First-principles data

Al₃GaS₂Te₄ in P1, No. 1 by r2SCAN meta-GGA => static dielectric constant 9.2
GaH₅Sr in P2₁, No. 4, in the unit cell of BaGaH₅ by r2SCAN meta-GGA => static dielectric constant 17.9
AgCs₂F₆Ga in Fm3̄m, No. 225 by r2SCAN+D3(BJ)-ATM => static dielectric constant 7.3
LiAgZnSiSe3Te in P1 by DFT (PBEsol) (remark: doubtful) => static dielectric constant 10.3